First-principles data

We ran r2SCAN meta-GGA on Sc7RuN8 (Fmmm) (short dopant–dopant distance) and found that its density of states within about 0.4 eV of the Fermi energy is 0.172 states/eV per atom, its spin polarisation in the vicinity of the Fermi level is -44.18 %, its net spin magnetization integrated over the cell is 1.984 Bohr magnetons, its maximum site-projected spin moment is 0.697 Bohr magnetons and its pair interaction energy E_int (negative values indicate attraction) is -0.203 eV.
We ran GGA-PBEsol on a substitutional Cr impurity at the Mg site (CrMg) in AlB2-type MgB2 (P6/mmm) (1 out of 8) and found that its density of states within about 0.4 eV of the Fermi energy is 0.246 states/eV per atom, its spin polarisation in the vicinity of the Fermi level is -0.61 %, its net spin magnetization integrated over the cell is 2.424 Bohr magnetons and its maximum site-projected spin moment is 2.032 Bohr magnetons.
We ran BEEF-vdW on Mn4Co5Ni (P4/mmm) and found that its density of states within about 0.4 eV of the Fermi energy is 1.152 states/eV per atom, its spin polarisation in the vicinity of the Fermi level is 17.72 % and its maximum site-projected spin moment is 2.798 Bohr magnetons.
When a substitutional As impurity at the Si site (As_Si) in V3Mn4Si (R-3m) (1 out of 4) is calculated with r2SCAN+rVV10 (remark: doubtful), the density of states within about 0.4 eV of the Fermi energy is 0.394 states/eV per atom, the spin polarisation in the vicinity of the Fermi level is -70.09 %, the net spin magnetization integrated over the cell is 3.322 Bohr magnetons and the maximum site-projected spin moment is 1.257 Bohr magnetons.
When La2FeCoSn2N2 (P-4m2) is calculated with r2SCAN meta-GGA, the density of states within about 0.4 eV of the Fermi energy is 0.338 states/eV per atom, the spin polarisation in the vicinity of the Fermi level is -13.72 % and the maximum site-projected spin moment is 2.651 Bohr magnetons.
When Ti4SnN2O (P-6m2) is calculated with TM, the density of states within about 0.4 eV of the Fermi energy is 0.527 states/eV per atom.
When a neutral Ge-site vacancy (VGe) (site 2 of 3) in Ca2Pt3NiGe4 (P-4m2) (30 atoms per supercell) is calculated with r2SCAN+rVV10, the density of states within about 0.4 eV of the Fermi energy is 0.521 states/eV per atom.
We ran r2SCAN meta-GGA on Nb3Mo4 (R-3) and found that its density of states within about 0.4 eV of the Fermi energy is 0.595 states/eV per atom.
We ran r2SCAN meta-GGA on YAg5 (F-43m) and found that its density of states within about 0.4 eV of the Fermi energy is 0.479 states/eV per atom.
We ran rVV10 on a neutral Pd vacancy (site 3 of 5) in WPd12In3 (P4/mmm) (32-atom cell) and found that its density of states within about 0.4 eV of the Fermi energy is 0.529 states/eV per atom.
When MoCo3Al2 (P4/mmm) is calculated with GGA-PBEsol, the density of states within about 0.4 eV of the Fermi energy is 0.580 states/eV per atom.
We ran r2SCAN+SOC on YRuSi (P4/nmm) and found that its density of states within about 0.4 eV of the Fermi energy is 0.590 states/eV per atom.
We ran r2SCAN meta-GGA on PtPdNi3 (C2/m) and found that its density of states within about 0.4 eV of the Fermi energy is 1.013 states/eV per atom, its spin polarisation in the vicinity of the Fermi level is -65.83 % and its maximum site-projected spin moment is 0.945 Bohr magnetons.
When Ge substituting for Ga in Y2PdGa (P4/mmm) (1 in 8) is calculated with HSE06 hybrid DFT, the density of states within about 0.4 eV of the Fermi energy is 0.442 states/eV per atom.
We ran HSE06 hybrid DFT on a substitutional Nb impurity at the Hf site (NbHf) (6-fold site) in Ti2Ni-type Hf2Rh (1 out of 16) and found that its density of states within about 0.4 eV of the Fermi energy is 0.642 states/eV per atom.
We ran GGA-PBEsol on N substituting for O in CdO (I4/mcm) (1 in 16) and found that its density of states within about 0.4 eV of the Fermi energy is 0.256 states/eV per atom.
When InTiO2 (C2/m) is calculated with r2SCAN meta-GGA, the density of states within about 0.4 eV of the Fermi energy is 0.591 states/eV per atom, the Hill-averaged shear modulus GH is 54.01 GPa, the isotropic Young's modulus in the Voigt–Reuss–Hill (VRH) scheme is 143.4 GPa, the Poisson's ratio (Hill) is 0.328, the longitudinal acoustic velocity (polycrystalline average) is 6.108 km/s and the speed of sound (shear waves, polycrystal) is 3.092 km/s.
We ran r2SCAN+SOC on Mg3La4 (Cmmm) and found that its density of states within about 0.4 eV of the Fermi energy is 1.332 states/eV per atom.
When a neutral Sc-site vacancy (VSc) (next to 2 P, 1 S and 3 Sb) in Sc4Sb2PS (P2/m) (32 atoms per supercell) is calculated with HSE06 hybrid DFT, the density of states within about 0.4 eV of the Fermi energy is 0.226 states/eV per atom.
When a substitutional Pb impurity at the Mo site (PbMo) in Ti3Mo3Al2 (R32) (1 out of 12) is calculated with HSE06 hybrid DFT, the density of states within about 0.4 eV of the Fermi energy is 0.656 states/eV per atom.
We ran rMS-RPBEl on a neutral Co-site vacancy (VCo) in ScCoP (P31m) (27 atoms per supercell) and found that its density of states within about 0.4 eV of the Fermi energy is 0.339 states/eV per atom, its spin polarisation in the vicinity of the Fermi level is -22.61 %, its net spin magnetization integrated over the cell is 8.144 Bohr magnetons and its maximum site-projected spin moment is 1.178 Bohr magnetons.
When YSi3 (I4/mmm) is calculated with SOGGA, the density of states within about 0.4 eV of the Fermi energy is 0.363 states/eV per atom.
When a substitutional Pd impurity at the Si site (PdSi) in BaSi2 (P6/mmm) (1 out of 24) is calculated with GGA-PBEsol, the density of states within about 0.4 eV of the Fermi energy is 0.468 states/eV per atom.
We ran HSEsol on Co5GaB2 (Immm) (remark: doubtful: it relaxed to a cell whose proportions differ from the given one's by over 8%) and found that its density of states within about 0.4 eV of the Fermi energy is 0.208 states/eV per atom, its spin polarisation in the vicinity of the Fermi level is -12.88 % and its maximum site-projected spin moment is 2.101 Bohr magnetons.
We ran HSE06 hybrid DFT on Ga7AlN5As3 (P1) and found that its density of states within about 0.4 eV of the Fermi energy is 0.055 states/eV per atom.
When EuFeO3 (Pnma) is calculated with r2SCAN meta-GGA (remark: not the ground state), the density of states within about 0.4 eV of the Fermi energy is 0.659 states/eV per atom, the spin polarisation in the vicinity of the Fermi level is 45.98 % and the maximum site-projected spin moment is 6.159 Bohr magnetons.
We ran r2SCAN meta-GGA on a substitutional Pb impurity at the In site (PbIn) (site 2 of 3) in Ni6AuIn4Bi (P-6m2) (1 out of 12) and found that its density of states within about 0.4 eV of the Fermi energy is 0.521 states/eV per atom.
We ran r2SCAN meta-GGA on a neutral Pd vacancy (site 1 of 3) in Pd3NiSe6 (R3) (30-atom cell) and found that its density of states within about 0.4 eV of the Fermi energy is 0.535 states/eV per atom.
When Rh3BSn (I4/mcm) is calculated with optB88-vdW, the density of states within about 0.4 eV of the Fermi energy is 0.506 states/eV per atom.
We ran HSE03 on a substitutional In impurity at the Al site (InAl) in A15 Mo3Al (1 out of 8) and found that its density of states within about 0.4 eV of the Fermi energy is 0.390 states/eV per atom.
When B2 RhAl (Pm-3m) is calculated with r2SCAN meta-GGA, the density of states within about 0.4 eV of the Fermi energy is 0.302 states/eV per atom.
When B11 TiAu (P4/nmm) is calculated with BEEF-vdW, the density of states within about 0.4 eV of the Fermi energy is 0.619 states/eV per atom.